Simulation summary

formula & space group & system & functional & remark & result \\
\hline
ZrF$_{4}$ & P2$_{1}$/c & - & RPBE//rev-vdW-DF2 & not checked against measurements & formation free energy at 200 °C including harmonic vibrational contributions, with solid Zr and F$_{2}$ gas at 1 bar as reference states -3.202 eV atom⁻¹; formation free energy at 300 °C including harmonic vibrational contributions, with solid Zr and F$_{2}$ gas at 1 bar as reference states -3.135 eV atom⁻¹; formation free energy at 400 °C including harmonic vibrational contributions, with solid Zr and F$_{2}$ gas at 1 bar as reference states -3.068 eV atom⁻¹ \\
amorphous Si$_{3}$N$_{4}$, surface groups: 4.3 NH$_{2}$/nm² + 4.3 NH/nm² & - & reaction [C4H7O2]* + MoCl5 → Cl* + [C4H7O2]MoCl4 at a full inhibitor layer of butanoic acid (bound by nPrCOOH + NH2* → C4H7O2* + NH3; 4.3 per nm²), 1.16 nm² cell & r2SCAN+rVV10 & not checked against measurements; a structure isn't fully relaxed; from a constrained structure, not a true saddle; its edge-sharing tetrahedra may be unusually reactive; its electronic state is in doubt; one patch of a glass that a learned potential made; other bonds change too; the slab has a lower form & activation energy from the adsorbed state 4.28 eV \\